rearranged form of bare β-Si3N4(0001), one impact of a neutral 5 eV H atom, incident along the normal, on a line that passes 1.78 Å from N 0.8 Å below the top and 0.46 Å from Si 1.9 Å below the top, slab at 0 K by r2SCAN molecular dynamics (remark: not checked against measurements; the error in the total energy is over a tenth of the energy lost; one trajectory, not a mean) => exit energy of the reflected H 4.50 eV, fraction of incident energy retained by the reflected H 90.0 %
a-InGaZnO (In:Ga:Zn = 1:4:1), O atom (bonded to 3 Ga at 1.87 to 2.03 Å), defect-free, melt-quenched sample 4 by r²SCAN (remark: such values missed their lab check; a learned potential made the glass) => nuclear quadrupole coupling constant C_Q of ¹⁷O 5.60 MHz, η_Q 0.61
reaction NiCp(NO)* → Ni(cyclo[CCHCHCHCH])(NO)* + H* on Ni/Si-terminated NiSi(111) precovered with 1.9 (Cp) per nm², A = 1.54 nm² by harmonic transition-state theory on r2SCAN+rVV10//rev-vdW-DF2 (remark: the same calculation in rev-vdW-DF2 missed its lab check on clean surfaces' barriers; may be too fast, as any rise to the separated fragments isn't counted) => log10 k_fwd (s⁻¹) at 200 °C -1.2, log10 k_fwd (s⁻¹) at 300 °C 1.2, log10 k_fwd (s⁻¹) at 400 °C 3.0, log₁₀ of the reaction probability per gas-surface collision at 300 °C, without blocking by the layer 0.0
pristine p(2×2)-reconstructed Si0.5Ge0.5(100) slab with tilted dimers after Br adsorption at 13.1 per nm², cell area 1.23 nm² by r2SCAN+rVV10 (remark: a rebuilt layer, which a real surface needn't reach; one random arrangement of the alloy) => number of back bonds broken in the simulation cell 9
cubic zirconium carbide [Fm-3m], Mn diffusing by the vacancy mechanism, C-site substitutional–vacancy pair, vacancy also on the C site by r²SCAN => Bader charge on Mn at the saddle point -0.26 e, local magnetic moment on Mn in the transition state 2.78 μB, transition-state relaxation volume 18.2 Å³, nearest manganese-carbon distance at the transition state 1.89 angstrom, nearest manganese-zirconium distance at the transition state 2.32 angstrom
short-circuited VN(111)/Ga0.67Sc0.33N(0001)/VN(111) capacitor with a wurtzite film and V-terminated electrodes, 8 cation planes thick, ordered alloy with zigzag chains of the rarer cation, rock-salt VN strained to fit the film, single domain, at the interface that the polarization points away from by r2SCAN+rVV10 (remark: not checked against measurements; an interface reacted) => areal density of N(film)–V(electrode) contacts 31.7 per nm², minimum N(film)–V(electrode) interatomic distance d_min 1.97 angstrom, average contact length d_avg from nitrogen in the film to vanadium in the electrode 2.06 angstrom, areal density of Ga(film)–V(electrode) contacts 14.1 per nm², minimum Ga(film)–V(electrode) interatomic distance d_min 2.49 angstrom, average contact length d_avg from gallium in the film to vanadium in the electrode 2.75 angstrom
three-step Ru(butadiene)(ethylbenzene)/O2/H2 thermal ALD process for Ru on Ru(10-11), doses: 10 Pa for 2 s then 100 Pa for 10 s then 100 Pa for 10 s, with 5 s purges, PhEt: ethylbenzene by a mean-field microkinetic model on r2SCAN+rVV10//rev-vdW-DF2 (worse than guessing on published processes) (remark: this model missed its lab check; the precursor already loosens a ligand as it lands; the model has no sink for the precursor's carbon, so any that stays limits growth; no sign that the precursor is stable; saturation is unsure, as dense layers rebuild the surface; the window has gaps) => top of the ALD temperature window over a 50 to 400 °C sweep 400 °C
O vacancy near the interface of HfO2/SiO2 on the (001) surface of Si, d = 3.6 Å on the amorphous HfO2 side of interface 3 (second SiO2/HfO2 interface), coordinated by 3 Hf by HSE06 (remark: one site in one model; shallow levels aren't counted; a lower structure may be missing) => equilibrium trap charge state with E_F at E_v of Si 2 e, q(E_F = E_C), Si 0.00 e